Simulation summary

At the optB88-vdW level, a neutral missing Sb atom (site 1 of 2) in Al7P3As2Sb2 in R3m (56-atom supercell, elemental reference states) (remark: doubtful: it includes the strain energy of another functional's geometry) shows a ΔEf of 2.31 eV. At the HSE06 level, ScGe2SbTe5 in P3m1 shows a calculated largest eigenvalue gap in the neighborhood of the Fermi level of 0.670 eV and a calculated gap between the highest occupied and lowest unoccupied levels of 0.670 eV. At the PBEsol level, Y3Sc4N7 in R3m shows a K0 of 191 GPa. At the PBE level, neutral antisite Al on the Sb sublattice in ordered AlAs0.5Sb0.5 in R3m (28-atom supercell, elemental reference states) shows a ΔEf of 2.31 eV. At the PBEsol level, a neutral missing Pt atom (site 1 of 2) in PtPd2NiSi4 in Pm (32-atom supercell, elemental reference states) shows a ΔEf of 2.46 eV. According to PBE, PdNi2 in I4/mmm has a length of lattice vector a of 2.655 Å and a c lattice constant of 10.63 Å. According to PBE+D3, AgAl in P-6m2 has an average DOS within approximately ±0.4 eV of the Fermi level of 0.278 states/eV per atom. At the PET-OMat-S (machine-learned potential) level, neutral antisite Se on the Sb sublattice (site 1 of 3) in a sheet of ScSb3Se2Te4 (20-atom supercell, elemental reference states) shows a ΔEf of 0.73 eV. At the WC level, ZrTiVN3 in P-3m1 shows an average DOS within approximately ±0.4 eV of the Fermi level of 0.546 states/eV per atom. According to PBE, Fe2CoPd in P4/mmm has a net magnetization of 1.94 Bohr magnetons per atom. At the PBE+D2 level, a two-dimensional structure of 1T-titanium diselenide (4-layer slab) shows an average DOS within approximately ±0.2 eV of the Fermi level of 0.283 states/eV per atom. According to HSEsol, the (100) surface of Al5P3As2 in Imm2 (5.9 Å film) has a calculated energy band gap of 0.88 eV.